Simulation summary

compound, symmetry, system, functional, theoretical bandgap energy [eV], measured
Au3K2CsSb2, R-3m, -, HSE06, 1.6, -
CdBiAsO5, P-1, +1.5% biaxial strain in the (001) plane, HSE06, 4.4, -
Ta2O5, C2/m, (010)-plane biaxial strain: -1.5%, DD-RSH-CAM, 6.2, unstrained Ta2O5 (phase not stated): band gap = 4.0 eV
Cu2SiS3, Imm2, -, r²SCAN0, 2.0, Cu2SiS3 (phase not stated): band gap = 2.56 eV
TaK2Br6, Fm-3m, (001)-plane biaxial strain: -0.75%, r²SCAN, 0.0, -
Cr3Te2Se2, C2/m, ferromagnetic (010) planes stacked antiferromagnetically, HSEsol, 0.0, -
Ca2Sr2SiGe, Imma, "+3% (001) biaxial strain, out-of-plane dimension fixed", MVS, 1.1, -
Ni5Cu2Au2, Immm, -2% biaxial strain in the (001) plane, PBEsol, 0.0, -